DFT results

Crystal	Space group	Case	Method	Remark	Result
trigonal HfSeS	#156	-	PET-OMAD-S+D3(BJ) (machine-learned potential)	-	mean atomic volume 22 A^3/atom
PdCuSiGe3	R3m	-	PET-OMat-S (machine-learned potential)	-	maximum zone-centre phonon frequency ω_max of the modelled cell 247.7 cm-1
Ge3Si3N8	Imm2	B substituting for Si (4-fold site), 1 in 6	LDA	-	theoretical largest energy gap near the Fermi level 1.987 eV; theoretical E_LUMO − E_HOMO 0.000 eV
gray As	R-3m	(11-20) surface, 13.3 Å film	PBE	-	mean NN distance 2.456 Å; slab thickness between the outermost nuclei 11.18 Å; minimum atomic pair distance r_min 2.394 Å
rhombohedral ordered ZnS0.5Se0.5	#160	Bi_{Zn} defect (next to 3 S and 1 Se), 1-in-14 replacement	revTPSS	-	total spin moment per cell 1.008 μB; highest spin moment of any atom 0.356 μB
orthorhombic CrCS(100) slab	#31	7.2 Å thick	PBEsol	doubtful	mean NN distance 1.781 Å; slab thickness between the outermost nuclei 7.170 Å; minimum atomic pair distance r_min 1.704 Å
orthorhombic ordered BaSi1.5Ge0.5(010) slab	#44	4.7 Å thick	PET-OMAD-S (machine-learned potential)	-	surface energy γ 0.6 J m⁻²
monoclinic ordered Hf0.5Ti0.5O2(100) slab	#4	4.9 Å thick	PBEsol	-	mean NN distance 1.913 Å; slab thickness between the outermost nuclei 4.129 Å; minimum atomic pair distance r_min 1.772 Å
orthorhombic Na3AlP2	#72	-	revPBE+D3(BJ)	-	theoretical largest energy gap near the Fermi level 1.656 eV; theoretical E_LUMO − E_HOMO 1.656 eV
trigonal ScInGa2Se6	#164	Ga_{Sc} (q = 0) defect, 40-atom supercell	PBE	-	near-Fermi-level density of states (DOS, window half-width ≈ 0.4 eV) 0.283 states/eV per atom
rhombohedral ordered SnS1.5Se0.5	#166	Sb_{Sn} defect (next to 6 S), 25% Sb doping	PBE+D3	-	theoretical E_LUMO − E_HOMO 0.000 eV
monoclinic TaNb3PN3	#6	-	PBEsol	-	mean atomic volume 12 A^3/atom